crystal, symmetry, theory, result
La2W2Si2C, "C2/m, no. 12", DFT (r2SCAN), interband part of Im ε(ω) at a photon energy of 3 eV 14; interband part of Im ε(ω) at a photon energy of 5 eV 9.3
MgRh6In5, Cmmm, DFT (r2SCAN), interband part of Im ε(ω) at a photon energy of 0.5 eV 17; interband part of Im ε(ω) at a photon energy of 0.75 eV 24; interband part of Im ε(ω) at a photon energy of 1 eV 24; interband part of Im ε(ω) at a photon energy of 1.25 eV 22; interband part of Im ε(ω) at a photon energy of 1.5 eV 19; interband part of Im ε(ω) at a photon energy of 2 eV 18
Cu3CoS4, "I-42m, no. 121", DFT (r2SCAN), interband part of Im ε(ω) at a photon energy of 0.5 eV 39; interband part of Im ε(ω) at a photon energy of 0.75 eV 11; interband part of Im ε(ω) at a photon energy of 1 eV 5.3; interband part of Im ε(ω) at a photon energy of 1.25 eV 6.9; interband part of Im ε(ω) at a photon energy of 1.5 eV 11; interband part of Im ε(ω) at a photon energy of 2 eV 8.4
Nb4Co4Si7, "I4/mmm, no. 139", DFT (r2SCAN), interband part of Im ε(ω) at a photon energy of 0.5 eV 75; interband part of Im ε(ω) at a photon energy of 0.75 eV 44; interband part of Im ε(ω) at a photon energy of 1 eV 35; interband part of Im ε(ω) at a photon energy of 1.25 eV 29; interband part of Im ε(ω) at a photon energy of 1.5 eV 23; interband part of Im ε(ω) at a photon energy of 2 eV 19
ZrNi2Ir, "P4/mmm, no. 123", DFT (r2SCAN), interband part of Im ε(ω) at a photon energy of 3 eV 25; interband part of Im ε(ω) at a photon energy of 5 eV 11
La2Au3Sn, "Pmm2, no. 25", DFT (r2SCAN), interband part of Im ε(ω) at a photon energy of 3 eV 9.3; interband part of Im ε(ω) at a photon energy of 5 eV 7.1
MoGaGe, "Fdd2, no. 43", DFT (r2SCAN), interband part of Im ε(ω) at a photon energy of 3 eV 14; interband part of Im ε(ω) at a photon energy of 5 eV 21
YThPd2, "Amm2, no. 38", DFT (r2SCAN), interband part of Im ε(ω) at a photon energy of 0.5 eV 79; interband part of Im ε(ω) at a photon energy of 0.75 eV 46; interband part of Im ε(ω) at a photon energy of 1 eV 26; interband part of Im ε(ω) at a photon energy of 1.25 eV 19; interband part of Im ε(ω) at a photon energy of 1.5 eV 17; interband part of Im ε(ω) at a photon energy of 2 eV 15
Ca2Au3Zn2, C2/m, DFT (r2SCAN), interband part of Im ε(ω) at a photon energy of 3 eV 5.0; interband part of Im ε(ω) at a photon energy of 5 eV 5.0
Sr2Ir2Cu, Immm, DFT (r2SCAN), interband part of Im ε(ω) at a photon energy of 0.5 eV 32; interband part of Im ε(ω) at a photon energy of 0.75 eV 24; interband part of Im ε(ω) at a photon energy of 1 eV 17; interband part of Im ε(ω) at a photon energy of 1.25 eV 21; interband part of Im ε(ω) at a photon energy of 1.5 eV 21; interband part of Im ε(ω) at a photon energy of 2 eV 11
CrSe2, P-3m1, r2SCAN+rVV10, interband part of Im ε(ω) at a photon energy of 0.5 eV 18; interband part of Im ε(ω) at a photon energy of 0.75 eV 12; interband part of Im ε(ω) at a photon energy of 1 eV 14; interband part of Im ε(ω) at a photon energy of 1.25 eV 16; interband part of Im ε(ω) at a photon energy of 1.5 eV 7.9; interband part of Im ε(ω) at a photon energy of 2 eV 6.6
YMg4Cu2, "Cmmm, no. 65", DFT (r2SCAN), interband part of Im ε(ω) at a photon energy of 0.5 eV 87; interband part of Im ε(ω) at a photon energy of 0.75 eV 35; interband part of Im ε(ω) at a photon energy of 1 eV 19; interband part of Im ε(ω) at a photon energy of 1.25 eV 19; interband part of Im ε(ω) at a photon energy of 1.5 eV 15; interband part of Im ε(ω) at a photon energy of 2 eV 13
Pd6CuZn, "P4/mmm, no. 123", DFT (r2SCAN), interband part of Im ε(ω) at a photon energy of 0.5 eV 72; interband part of Im ε(ω) at a photon energy of 0.75 eV 40; interband part of Im ε(ω) at a photon energy of 1 eV 26; interband part of Im ε(ω) at a photon energy of 1.25 eV 25; interband part of Im ε(ω) at a photon energy of 1.5 eV 22; interband part of Im ε(ω) at a photon energy of 2 eV 17
ZrIr7, "Fm-3m, no. 225", DFT (r2SCAN), interband part of Im ε(ω) at a photon energy of 3 eV 24; interband part of Im ε(ω) at a photon energy of 5 eV 9.9
Hf2MoSn, "P4/mmm, no. 123", DFT (r2SCAN), interband part of Im ε(ω) at a photon energy of 3 eV 20; interband part of Im ε(ω) at a photon energy of 5 eV 8.9
SnTa3S8, "P63mc, no. 186", DFT (r2SCAN), interband part of Im ε(ω) at a photon energy of 0.5 eV 22; interband part of Im ε(ω) at a photon energy of 0.75 eV 17; interband part of Im ε(ω) at a photon energy of 1 eV 9.8; interband part of Im ε(ω) at a photon energy of 1.25 eV 10; interband part of Im ε(ω) at a photon energy of 1.5 eV 12; interband part of Im ε(ω) at a photon energy of 2 eV 8.2
MoRu, Cmmm, DFT (r2SCAN), interband part of Im ε(ω) at a photon energy of 0.5 eV 24; interband part of Im ε(ω) at a photon energy of 0.75 eV 40; interband part of Im ε(ω) at a photon energy of 1 eV 47; interband part of Im ε(ω) at a photon energy of 1.25 eV 56; interband part of Im ε(ω) at a photon energy of 1.5 eV 52; interband part of Im ε(ω) at a photon energy of 2 eV 45
Pd3In7, "Im-3m, no. 229", DFT (r2SCAN), interband part of Im ε(ω) at a photon energy of 3 eV 11; interband part of Im ε(ω) at a photon energy of 5 eV 5.1
Pt2Ag2Au3, "C2/m, no. 12", DFT (r2SCAN), interband part of Im ε(ω) at a photon energy of 0.5 eV 70; interband part of Im ε(ω) at a photon energy of 0.75 eV 37; interband part of Im ε(ω) at a photon energy of 1 eV 28; interband part of Im ε(ω) at a photon energy of 1.25 eV 24; interband part of Im ε(ω) at a photon energy of 1.5 eV 23; interband part of Im ε(ω) at a photon energy of 2 eV 18
NpPo, R-3m, r2SCAN+rVV10, interband part of Im ε(ω) at a photon energy of 0.5 eV 10; interband part of Im ε(ω) at a photon energy of 0.75 eV 20; interband part of Im ε(ω) at a photon energy of 1 eV 32; interband part of Im ε(ω) at a photon energy of 1.25 eV 22; interband part of Im ε(ω) at a photon energy of 1.5 eV 13; interband part of Im ε(ω) at a photon energy of 2 eV 7.3
LaPd2Zn10, "Fmmm, no. 69", DFT (r2SCAN), interband part of Im ε(ω) at a photon energy of 3 eV 8.8; interband part of Im ε(ω) at a photon energy of 5 eV 6.3
Mo2GeC, "P63/mmc, no. 194", DFT (r2SCAN), interband part of Im ε(ω) at a photon energy of 3 eV 13; interband part of Im ε(ω) at a photon energy of 5 eV 13
NbVPt2, "P4/mmm, no. 123", DFT (r2SCAN), interband part of Im ε(ω) at a photon energy of 0.5 eV 22; interband part of Im ε(ω) at a photon energy of 0.75 eV 23; interband part of Im ε(ω) at a photon energy of 1 eV 34; interband part of Im ε(ω) at a photon energy of 1.25 eV 42; interband part of Im ε(ω) at a photon energy of 1.5 eV 41; interband part of Im ε(ω) at a photon energy of 2 eV 35
Ba2InSi, "Amm2, no. 38", DFT (r2SCAN), interband part of Im ε(ω) at a photon energy of 0.5 eV 14; interband part of Im ε(ω) at a photon energy of 0.75 eV 15; interband part of Im ε(ω) at a photon energy of 1 eV 15; interband part of Im ε(ω) at a photon energy of 1.25 eV 13; interband part of Im ε(ω) at a photon energy of 1.5 eV 11; interband part of Im ε(ω) at a photon energy of 2 eV 15
BiPdS, P213, DFT (r2SCAN), interband part of Im ε(ω) at a photon energy of 0.5 eV 67; interband part of Im ε(ω) at a photon energy of 0.75 eV 36; interband part of Im ε(ω) at a photon energy of 1 eV 21; interband part of Im ε(ω) at a photon energy of 1.25 eV 14; interband part of Im ε(ω) at a photon energy of 1.5 eV 22; interband part of Im ε(ω) at a photon energy of 2 eV 18
Nb2IrB2, P4/mbm, DFT (r2SCAN), interband part of Im ε(ω) at a photon energy of 3 eV 21; interband part of Im ε(ω) at a photon energy of 5 eV 13
YCuBi2, "P4/nmm, no. 129", r2SCAN+rVV10, interband part of Im ε(ω) at a photon energy of 0.5 eV 50; interband part of Im ε(ω) at a photon energy of 0.75 eV 23; interband part of Im ε(ω) at a photon energy of 1 eV 19; interband part of Im ε(ω) at a photon energy of 1.25 eV 17; interband part of Im ε(ω) at a photon energy of 1.5 eV 21; interband part of Im ε(ω) at a photon energy of 2 eV 21
SrLaPt, "Pmmn, no. 59", r2SCAN+rVV10, interband part of Im ε(ω) at a photon energy of 0.5 eV 36; interband part of Im ε(ω) at a photon energy of 0.75 eV 30; interband part of Im ε(ω) at a photon energy of 1 eV 37; interband part of Im ε(ω) at a photon energy of 1.25 eV 28; interband part of Im ε(ω) at a photon energy of 1.5 eV 18; interband part of Im ε(ω) at a photon energy of 2 eV 9.7
LiB, "P63/mmc, no. 194", DFT (r2SCAN), interband part of Im ε(ω) at a photon energy of 0.5 eV 27; interband part of Im ε(ω) at a photon energy of 0.75 eV 26; interband part of Im ε(ω) at a photon energy of 1 eV 20; interband part of Im ε(ω) at a photon energy of 1.25 eV 17; interband part of Im ε(ω) at a photon energy of 1.5 eV 15; interband part of Im ε(ω) at a photon energy of 2 eV 6.1
La8IrGa2, "C2/m, no. 12", DFT (r2SCAN), interband part of Im ε(ω) at a photon energy of 0.5 eV 93; interband part of Im ε(ω) at a photon energy of 0.75 eV 54; interband part of Im ε(ω) at a photon energy of 1 eV 43; interband part of Im ε(ω) at a photon energy of 1.25 eV 39; interband part of Im ε(ω) at a photon energy of 1.5 eV 34; interband part of Im ε(ω) at a photon energy of 2 eV 25
Hf2NbCu, "P4/mmm, no. 123", DFT (r2SCAN), interband part of Im ε(ω) at a photon energy of 0.5 eV 63; interband part of Im ε(ω) at a photon energy of 0.75 eV 52; interband part of Im ε(ω) at a photon energy of 1 eV 43; interband part of Im ε(ω) at a photon energy of 1.25 eV 33; interband part of Im ε(ω) at a photon energy of 1.5 eV 20; interband part of Im ε(ω) at a photon energy of 2 eV 16
PdCuAu4, "C2/m, no. 12", DFT (r2SCAN), interband part of Im ε(ω) at a photon energy of 3 eV 8.3; interband part of Im ε(ω) at a photon energy of 5 eV 5.0